When Ti2CuZn (No. 123) is calculated with r2SCAN, the mean Bader charge (Ti) is 1.06 e, the mean Bader charge (Cu) is -1.16 e and the mean Bader charge (Zn) is -0.96 e.
We ran r2SCAN on LiClO4 (lithium perchlorate) (No. 62) and found that its mean Bader charge (Li) is 0.93 e, its mean Bader charge (Cl) is 3.44 e and its mean Bader charge (O) is -1.09 e.
When C6H22N2O6P2 (P21/c) is calculated with r2SCAN+rVV10, the mean Bader charge (C) is 0.12 e, the mean Bader charge (H) is 0.16 e, the mean Bader charge (P) is 3.66 e, the mean Bader charge (O) is -1.52 e and the mean Bader charge (N) is -1.18 e.
When Y5NS4 (I4/mmm) is calculated with r2SCAN, the mean Bader charge (Y) is 1.75 e, the mean Bader charge (N) is -2.04 e and the mean Bader charge (S) is -1.67 e.
We ran r2SCAN+rVV10 on Au2SCl2 (No. 2) and found that its mean Bader charge (Au) is 0.47 e, its mean Bader charge (S) is -0.14 e and its mean Bader charge (Cl) is -0.40 e.
When Cs2ZnZrS4 (Fddd) is calculated with r2SCAN+rVV10, the mean Bader charge (Cs) is 0.83 e, the mean Bader charge (Zn) is 0.84 e, the mean Bader charge (Zr) is 2.00 e and the mean Bader charge (S) is -1.13 e.
When RaC2O4·H2O (No. 12) is calculated with r2SCAN, the mean Bader charge (Ra) is 1.74 e, the mean Bader charge (H) is 0.63 e, the mean Bader charge (C) is 1.73 e and the mean Bader charge (O) is -1.29 e.
When Mg4AgSn (No. 15) is calculated with r2SCAN, the mean Bader charge (Mg) is 1.36 e, the mean Bader charge (Ag) is -2.52 e and the mean Bader charge (Sn) is -2.90 e.